Task: estimate the HSE06 hybrid DFT result for a C–C defect pair (C(O)–C(O)) in HfZrO4 (#7) (atomically ordered alloy, global-minimum geometry for each charge state q) (remark: not checked against measurements).
Answer: minimum eigenvalue of the elastic dipole tensor P(q = -2), electron chemical potential at the VBM (positive for a defect that expands the host) -0.7 eV, middle principal elastic dipole moment at charge -2, Fermi level at VBM (sign convention: positive expands the crystal) 8.0 eV and largest elastic dipole eigenvalue at charge -2, Fermi energy at the valence-band maximum (positive if the lattice expands) 19.5 eV